Relaxed structures from a DFT study of the gas-phase ligand exchange Ta(N(CH3)2)5 + AlH(CH3)2 → TaH(N(CH3)2)4 + Al(N(CH3)2)(CH3)2

They can include metastable forms and fragments. Learned potentials proposed many of the starting structures.

A free molecule (8 C, 25 H, 4 N and 1 Ta atoms, singlet), relaxed in ωB97X-D3(BJ):
38
pbc="F F F"
Ta -0.281 -0.186 -0.118
C -0.493 -0.201 2.947
H -0.501 -1.123 3.56
H -1.528 0.025 2.659
H -0.121 0.621 3.59
N 0.337 -0.364 1.767
C 1.719 -0.657 2.103
H 2.175 0.161 2.693
H 2.318 -0.801 1.192
H 1.8 -1.585 2.701
C 0.195 2.013 -2.212
H -0.891 2.082 -2.069
H 0.389 1.817 -3.284
H 0.645 2.995 -1.969
N 0.75 0.958 -1.381
C 2.188 0.834 -1.544
H 2.455 0.624 -2.598
H 2.711 1.763 -1.247
H 2.578 0.006 -0.934
C -3.16 1.223 0.102
H -3.461 2.065 -0.552
H -3.676 1.37 1.073
H -3.521 0.288 -0.345
N -1.726 1.171 0.269
C -1.222 2.402 0.862
H -0.128 2.362 0.988
H -1.451 3.282 0.23
H -1.665 2.583 1.861
C 0.464 -3.15 0.042
H 0.333 -2.922 1.11
H 1.386 -3.752 -0.072
H -0.387 -3.782 -0.277
N 0.548 -1.926 -0.738
C 0.714 -2.237 -2.148
H -0.128 -2.842 -2.537
H 0.771 -1.316 -2.746
H 1.644 -2.814 -2.316
H -1.781 -0.986 -0.663

An intermediate (1 Al, 12 C, 37 H, 5 N and 1 Ta atoms, singlet), relaxed in ωB97X-D3(BJ):
56
pbc="F F F"
Ta -0.111 -0.24 0.443
C 2.191 1.345 -1.254
H 2.762 1.817 -0.437
H 2.531 0.31 -1.361
H 2.44 1.882 -2.187
N 0.746 1.38 -0.988
C 0.297 2.78 -0.961
H -0.783 2.828 -0.794
H 0.799 3.365 -0.172
H 0.516 3.285 -1.92
C 1.713 1.718 2.078
H 1.425 2.228 3.018
H 2.812 1.583 2.104
H 1.472 2.388 1.249
N 1.023 0.449 1.955
C 1.301 -0.36 3.137
H 2.39 -0.521 3.253
H 0.944 0.146 4.054
H 0.817 -1.34 3.073
C 0.78 -2.676 -1.376
H 1.512 -2.699 -2.202
H -0.219 -2.536 -1.804
H 0.806 -3.672 -0.892
N 1.093 -1.624 -0.425
C 2.436 -1.833 0.106
H 2.511 -2.788 0.665
H 2.732 -1.021 0.782
H 3.178 -1.882 -0.714
C -3.1 0.578 -0.114
H -3.843 0.268 0.647
H -3.508 1.473 -0.619
H -3.019 -0.225 -0.856
N -1.813 0.855 0.49
C -1.91 1.974 1.416
H -2.589 1.746 2.263
H -2.312 2.875 0.913
H -0.931 2.233 1.84
C -0.569 -3.074 1.663
H -1.346 -3.788 1.329
H 0.347 -3.267 1.1
H -0.368 -3.296 2.73
N -1.018 -1.7 1.498
C -2.171 -1.494 2.365
H -1.899 -1.689 3.421
H -2.994 -2.187 2.107
H -2.543 -0.468 2.297
Al -0.251 0.482 -2.399
C -1.693 1.57 -3.181
H -2.363 0.928 -3.78
H -2.326 2.115 -2.464
H -1.273 2.315 -3.88
C 0.912 -0.362 -3.743
H 1.849 -0.794 -3.36
H 1.187 0.393 -4.503
H 0.378 -1.163 -4.284
H -0.946 -0.61 -1.325

The reactants' complex (1 Al, 12 C, 37 H, 5 N and 1 Ta atoms, singlet), relaxed in ωB97X-D3(BJ):
56
pbc="F F F"
Ta 0.219 -0.254 0.2
C 1.326 -3.073 -0.529
H 2.052 -3.254 -1.345
H 0.32 -3.132 -0.957
H 1.447 -3.897 0.2
N 1.564 -1.775 0.085
C 2.949 -1.73 0.53
H 3.135 -2.499 1.304
H 3.648 -1.933 -0.304
H 3.202 -0.751 0.952
C 1.113 -0.272 3.094
H 1.028 -1.255 3.596
H 2.079 -0.239 2.577
H 1.123 0.508 3.879
N 0.016 -0.058 2.168
C -1.249 0.044 2.868
H -1.418 -0.844 3.506
H -2.084 0.11 2.162
H -1.277 0.933 3.527
C -2.164 -1.938 -1.235
H -2.145 -1.185 -2.029
H -1.874 -2.909 -1.688
H -3.212 -2.044 -0.895
N -1.293 -1.587 -0.133
C -1.455 -2.585 0.925
H -1.326 -3.611 0.532
H -2.467 -2.527 1.369
H -0.717 -2.447 1.726
C -1.147 2.686 0.706
H -1.817 3.484 0.337
H -0.129 3.076 0.674
H -1.416 2.482 1.756
N -1.273 1.484 -0.129
C -2.703 1.161 -0.246
H -2.872 0.372 -0.981
H -3.272 2.048 -0.575
H -3.131 0.826 0.714
C 2.081 2.124 0.941
H 3.109 2.025 1.338
H 1.388 2.139 1.79
H 2.023 3.096 0.417
N 1.79 1.017 0.042
C 2.797 0.983 -1.008
H 3.811 1.036 -0.569
H 2.681 1.839 -1.696
H 2.735 0.056 -1.589
Al -0.529 1.779 -1.884
C -1.931 2.107 -3.234
H -2.675 1.296 -3.326
H -1.471 2.233 -4.23
H -2.49 3.038 -3.031
C 0.207 -0.077 -2.384
H -0.597 -0.481 -3.011
H 0.929 0.405 -3.07
H 0.771 -0.951 -2.024
H 0.592 2.923 -1.812
